crystal  space group  theory  result
La2MgAlSe5  Cmc21  r²SCAN+rVV10  EFG tensor eigenvalue V$_{zz}$ for Mg 0.27 ×10²¹ V/m²; η$_Q$(Mg) 0.23; Mg quadrupolar coupling constant C$_Q$ (absolute value) 1.30 MHz; highest-frequency Mg NQR line 0.386 MHz; EFG tensor eigenvalue V$_{zz}$ for Al -0.84 ×10²¹ V/m²; η$_Q$(Al) 0.74
AcGa(PO$_4$)$_2$  P$\bar{3}$, no. 147  r²SCAN  EFG tensor eigenvalue V$_{zz}$ for Ga -1.51 ×10²¹ V/m²; η$_Q$(Ga) 0.00; Ga quadrupolar coupling constant C$_Q$ (absolute value) 6.25 MHz; highest-frequency Ga NQR line 3.13 MHz; EFG tensor eigenvalue V$_{zz}$ for Ac -10.4 ×10²¹ V/m²; η$_Q$(Ac) 0.00
Rh$_4$Ir$_3$Cu  C2/m, no. 12  r²SCAN  EFG tensor eigenvalue V$_{zz}$ for Cu -0.86 ×10²¹ V/m²; η$_Q$(Cu) 0.81; Cu quadrupolar coupling constant C$_Q$ (absolute value) 4.57 MHz; highest-frequency Cu NQR line 2.53 MHz
Sr3GeCl2  Immm  r²SCAN+rVV10  EFG tensor eigenvalue V$_{zz}$ for Ge -3.72 ×10²¹ V/m²; η$_Q$(Ge) 0.49; Ge quadrupolar coupling constant C$_Q$ (absolute value) 17.6 MHz; highest-frequency Ge NQR line 2.88 MHz; EFG tensor eigenvalue V$_{zz}$ for Cl 1.22 ×10²¹ V/m²; η$_Q$(Cl) 0.41
ZnSe3O9  Cc  r²SCAN  EFG tensor eigenvalue V$_{zz}$ for Zn -4.72 ×10²¹ V/m²; η$_Q$(Zn) 0.65; Zn quadrupolar coupling constant C$_Q$ (absolute value) 13.9 MHz; highest-frequency Zn NQR line 3.90 MHz
Ag$_{14}$AlSi  Amm2, no. 38  r²SCAN  EFG tensor eigenvalue V$_{zz}$ for Al 0.82 ×10²¹ V/m²; η$_Q$(Al) 0.60; Al quadrupolar coupling constant C$_Q$ (absolute value) 2.90 MHz; highest-frequency Al NQR line 0.820 MHz; EFG tensor eigenvalue V$_{zz}$ for Si 0.65 ×10²¹ V/m²; η$_Q$(Si) 0.46
Ba2AsF7  C2/c  r²SCAN  EFG tensor eigenvalue V$_{zz}$ for Ba 13.5 ×10²¹ V/m²; η$_Q$(Ba) 0.84; Ba quadrupolar coupling constant C$_Q$ (absolute value) 77.0 MHz; highest-frequency Ba NQR line 42.8 MHz; EFG tensor eigenvalue V$_{zz}$ for As -17.1 ×10²¹ V/m²; η$_Q$(As) 0.15
ScAu2Zn  P4/mmm  r²SCAN  EFG tensor eigenvalue V$_{zz}$ for Sc -0.49 ×10²¹ V/m²; η$_Q$(Sc) 0.00; Sc quadrupolar coupling constant C$_Q$ (absolute value) 2.59 MHz; highest-frequency Sc NQR line 0.554 MHz; EFG tensor eigenvalue V$_{zz}$ for Zn -0.58 ×10²¹ V/m²; η$_Q$(Zn) 0.00